SOGGA gives PbHgSeTe [P2/m] a density of electronic states g(E) within roughly 0.2 eV on either side of the Fermi level of 0.273 states/eV per atom. SCAN gives B2 VRu (uniaxial strain ∥ [111]: +1.2%) a density of electronic states g(E) within roughly 0.2 eV on either side of the Fermi level of 1.502 states/eV per atom, a mean carrier speed at the Fermi energy of 3.259 10⁵ m/s, a total energy per atom referenced to zero strain of 0.674 meV atom⁻¹ and a uniaxial stress (tension positive) of 2.275 GPa.